Computed values

DFT (LDA) gives niobium arsenide(100) (I41md) (8.6 Å thick layer) a work function Φ of 4.8 eV.

RPBE gives a (11-20)-oriented surface of Co-Ag compound CoAg (P-6m2) (6.8 Å thick layer) a work function Φ of 3.9 eV.

DFT (PBEsol) predicts that the (100) surface of Au3In (Pmmn) (9.4 Å film) has a work function Φ of 4.9 eV.

DFT (PBEsol) gives the (001) surface of Pd4S (P-421c) (8.3 Å film) a work function Φ of 4.8 eV.

WC gives a (110)-oriented surface of Pd-Ni compound PdNi3 (Pmmm) (6.2 Å thick layer) a work function Φ of 5.0 eV.

rev-vdW-DF2 gives an isolated sheet of SrPbPI (R3m) (2-layer-thick film) (remark: doubtful) a work function Φ of 6.2 eV.

SCAN gives a (001)-oriented surface of tantalum niobium carbide (TaNb2C3) (I4/mmm) (20.2 Å thick layer) a work function Φ of 3.6 eV.

DFT (LDA) gives an isolated sheet of titanium(III) oxychloride (Pmmn) (1-layer slab) a work function Φ of 5.3 eV.

DFT (PBE) predicts that TaGeSi(001) (C2) (6.7 Å thick layer) has a work function Φ of 4.3 eV.

DFT (PBEsol) predicts that Ti2GeSi3(100) (C2) (8.4 Å thick layer) has a work function Φ of 4.3 eV.

DFT (PBE) gives a (010)-oriented surface of Co-Ni-Cu compound CoNiCu (Imm2) (3.6 Å thick layer) a work function Φ of 4.8 eV.

rev-vdW-DF2 gives the (010) surface of TaNbAsP (Imm2) (6.9 Å film) a work function Φ of 4.9 eV.